gaseous RuCl3(OH)⁺ (doublet, cation of: trichloro(hydroxo)ruthenium) was studied in ωB97X-D3(BJ), where its largest Cl-Ru-O angle equals 113 degrees.

gaseous RuOCl3 (name: trichlorooxoruthenium) was studied in ωB97X-D3(BJ), where its largest Cl-Ru-O angle equals 119 degrees.